Computed values

| compound | case | functional | remark | result |
|---|---|---|---|---|
| Al in place of Si at the interface of β-Si3N4 on Si(111) | 1.95×10¹⁴ per cm² | HSE | an idealized interface; this method failed its lab check | interface segregation energy E_seg with respect to bulk Si -1.10 eV |
| Hf3Al3C5 (0001)/Ru7B3 (10-10) junction | - | r²SCAN+rVV10 | - | work of separation per unit area 4.05 J/m2; shortest film–substrate distance 2.28 angstrom; CPD -1.65 eV |
| Ta4N5 (001)/GdTaO4 (11-1) junction | - | r²SCAN+rVV10 | this method failed a lab check: work of separation | work of separation per unit area 1.61 J/m2 |
| K (110) deposited on YSi (010) | - | r²SCAN+rVV10 | - | interface separation energy 0.57 J/m2; metal–substrate work of adhesion Wa (not exceeding 2σ_metal) 0.26 J/m2; contact angle 0 degrees; vertical distance across the interface 3.22 angstrom |
| Cu3Au (111) deposited on Al-ended LiAlO2 (101) | - | r²SCAN+rVV10 with HSE06 band edges | - | ΦBn 3.27 eV |
| Li interstitial at the interface between Ge and the Si(110) substrate | 1.59×10¹⁴ per cm² | r²SCAN | - | interface segregation energy E_seg with respect to bulk Si -0.06 eV; interface segregation energy E_seg with respect to bulk Ge 0.01 eV; partitioning energy (bulk Ge minus bulk Si) -0.07 eV |
| monolayer WTe2 stacked on monolayer Mo0.5W0.5Te2 | - | r²SCAN+rVV10 with HSE06 band edges | this method failed a lab check: barrier for holes | hole barrier from the bottom layer into the top layer -0.164 eV |
| Zr3Si2/diamond (001) interface | - | r²SCAN | - | specific interfacial energy 3.32 J/m2 |